Within DFT (r2SCAN), YScNi2Al (001) (Imm2, No. 44) (terminated by half a plane of Sc, with Y beneath and, on the other side, terminated by half a plane of Sc, with Ni2Al beneath) is found to have a γ_avg of 1.48 J m⁻² and an isotropic part of the mean tensile surface stress of 1.4 N/m. The (100) surface of La2ZrS5 (Pnma) (ending in ZrS over 2 S) was studied in DFT (r2SCAN), where its isotropic surface stress f (tensile positive) equals -0.8 N/m. A disordered solid solution of MgTe0.375Se0.625 (P6_3mc, No. 186) was studied in hybrid DFT (HSE06), where its theoretical band gap equals 3.10 eV. A lithium vacancy in Li2W2O7 (P-1, No. 2) (site 2i at 0.31 0.24 0.4) was studied in hybrid DFT (HSE06), where its ε(0/+) − Ev equals 0.85 eV, its Ec − ε(0/+) equals 4.26 eV, its ε(-/0) − Ev equals 0.89 eV and its Ec − ε(-/0) equals 4.22 eV. A defect pair of gallium on the zirconium site and niobium on the zirconium site in monoclinic ZrO2 was studied in PBE0 (remark: the host may rearrange around Ga_Zr–Nb_Zr(+2)), where its ε(+/2+) − Ev equals 0.75 eV. Within hybrid DFT (HSE06), hafnium on the bismuth site in BiF5 (I4/m, No. 87) is found to have an ε(0/+) − Ev of 1.11 eV, an Ec − ε(0/+) of 3.00 eV, an ε(-/0) − Ev of 2.71 eV and an Ec − ε(-/0) of 1.40 eV. KTe3O6F (0001) (R-3, No. 148) (K-terminated, with 3 O beneath) was studied in DFT (r2SCAN), where its outward relaxation of surface K atoms relative to the slab center equals -0.29 Å. A (100) slab of linnaeite (Co3S4) (Co-terminated, with 2 S beneath, from the bulk band edges) was studied in DFT (r2SCAN), where its conduction band minimum below the vacuum level equals 5.17 eV. An arsenic vacancy in GeAs4Se7 (P-3m1, No. 164) (site 2d at 1/3 2/3 0.16) was studied in r²SCAN+rVV10 with HSE06 band edges, where its ε(-/0) − Ev equals 0.00 eV, its Ec − ε(-/0) equals 0.73 eV, its ε(2-/-) − Ev equals 0.00 eV, its Ec − ε(2-/-) equals 0.73 eV, its ε(3-/2-) − Ev equals 0.01 eV and its Ec − ε(3-/2-) equals 0.73 eV. Within r²SCAN+rVV10 with HSE06 band edges, a nitrogen vacancy in C9H7NO4Zn (C2/c, No. 15) is found to have a number of unpaired electrons (q = +1) of 0.00, a number of unpaired electrons (q = 0) of 1 and a number of unpaired electrons (q = -1) of 0.00. DyPdIn (10-10) (P-62m, No. 189) (In-terminated, with Pd beneath) was studied in DFT (r2SCAN), where its work function φ equals 4.23 eV. Cs2IrCl6 (111) (Fm-3m, No. 225) (Cs-terminated, with 3 Cl beneath) was studied in r²SCAN+rVV10, where its surface energy σ equals 0.18 J m⁻². MgGe2Br6 (C2/m) was studied in r²SCAN+rVV10, where its overall nucleus-to-nucleus thickness of the 2D sheet equals 3.29 Å, its layer strain upon isolation from the bulk equals 0.0 %, its bulk interlayer spacing equals 6.31 Å and its shortest interlayer contact equals 3.84 Å. Aluminum on the tin site in Ag2BeSnSe4 (I-42m, No. 121) (in the growth that favours it most) was studied in r²SCAN+rVV10 with HSE06 band edges (remark: further charges may be stable), where its defect formation energy at mid-gap equals 0.25 eV. Within DFT (r2SCAN), the (10-10) surface of TmRhSn (P-62m) (ending in Tm over Rh) is found to have an isotropic surface stress f (tensile positive) of 1.7 N/m. Ba3BAsS7 (001) (Pnma, No. 62) (terminated by half a plane of S, with As beneath) was studied in r²SCAN+rVV10, where its outward relaxation of surface S atoms relative to the slab center equals -0.26 Å. Within DFT (r2SCAN), ordered HgSn0.5Si0.5P2 (001) (I-4, No. 82) (terminated by half a plane of P, with HgSn beneath, from the bulk band edges) is found to have an ionization potential of 5.23 eV. Within r²SCAN+rVV10, gray As (01-12) (As-terminated, with As beneath) is found to have a work function φ of 4.34 eV. In experiments on As (R-3m), the work function is 3.75 eV (photoelectric). Tb3Al2 (100) (P4_2/mnm, No. 136) (terminated by half a plane of Tb, with 2 Al beneath) was studied in DFT (r2SCAN), where its surface energy σ equals 1.17 J m⁻². Lanthanum on the strontium site in rock-salt SrO was studied in hybrid DFT (HSE06), where its ε(0/+) − Ev equals 4.77 eV and its Ec − ε(0/+) equals 0.02 eV. AgSbSO2F6 (010) (P2_1/c, No. 14) (terminated by O (out of SO), with F, F, O, S (out of SO) and 2 F beneath) was studied in DFT (r2SCAN), where its surface energy σ equals 0.14 J m⁻². Arsenic on the germanium site in beta-GeSe2 (site 4e at 0.16 0.5 0.3) was studied in hybrid DFT (HSE06), where its ε(0/+) − Ev equals 1.19 eV, its Ec − ε(0/+) equals 1.33 eV, its ε(-/0) − Ev equals 1.64 eV and its Ec − ε(-/0) equals 0.88 eV. Samarium on the lanthanum site in tetragonal LaOF (in the growth that favours it most) was studied in r²SCAN with HSE06 band edges, where its E_form at the VBM (q = 0) equals 0.21 eV and its E_form at the VBM (q = -1) equals 5.74 eV. CuInSeS (110) (Cc, No. 9) (S-terminated, with In beneath, from the bulk band edges) was studied in hybrid DFT (HSE06), where its ionization potential equals 5.88 eV. Within DFT (r2SCAN), Ba9Nb10O30 (100) (P-1, No. 2) (terminated by half a plane of O, with BaNb2O2 beneath) is found to have a work function φ of 3.53 eV. Within hybrid DFT (HSE06), a random alloy of In0.75Dy0.25TaO4 (P2/c) (remark: 4f levels left out) is found to have a theoretical band gap of 5.35 eV. Within PBE0, a defect pair of germanium on the aluminum site and lithium on the aluminum site in wurtzite AlN (P6_3mc, No. 186) is found to have an Eb (Ge_Al⁺ + Li_Al⁰ -> (Ge_Al–Li_Al)⁺, positive = bound) of 0.28 eV, an Eb (Ge_Al⁺ + Li_Al⁻ -> (Ge_Al–Li_Al)⁰, positive = bound) of 0.73 eV and an Eb (Ge_Al⁺ + Li_Al²⁻ -> (Ge_Al–Li_Al)⁻, positive = bound) of 1.19 eV. Within DFT (r2SCAN), a disordered solid solution of Sr0.35Ba0.65WO4 (I4_1/a, No. 88) is found to have an average volume per atom of 16.1 Å³/atom. AgRuO3 (01-12) (R-3, No. 148) (O-terminated, with Ru beneath, from the bulk band edges) was studied in DFT (r2SCAN), where its conduction band minimum below the vacuum level equals 5.52 eV. Within r²SCAN+rVV10, the (001) surface of InTeSe3 (P21/m) (ending in Se over Te) is found to have a work function φ of 5.34 eV. Within r²SCAN with HSE06 band edges, Li on Sr's site in Sr2PO3N (Pnma) (site 4c at 0.16 0.25 0.58, in the growth that favours it most) (remark: further charges may be stable) is found to have a defect formation energy at mid-gap of 1.11 eV. Within r²SCAN+rVV10, Ba2ZnS3 (001) (Pnma, No. 62) (Ba-terminated, with S beneath, from the bulk band edges) is found to have a conduction band minimum below the vacuum level of 1.87 eV.